DFT results

| compound | functional | remark | barrier to pass through the sheet from where it lands [eV] |
|---|---|---|---|
| single Nb adatom on a free-standing pristine GaSe monolayer | HSE06+rVV10 on r2SCAN+rVV10 geometries | not checked against measurements; the top is a crossing of two electronic states; a trap on the path costs more to leave; the highest hop lies on one face, not in the crossing | 0.00 |
| Sn single atom on suspended monolayer h-BN containing a four-atom vacancy cluster (N + 3 nearest neighbours) | r2SCAN+rVV10 | not checked against measurements; the atom falls into the opening, which then holds it; leaving the opening costs more | 0.00 |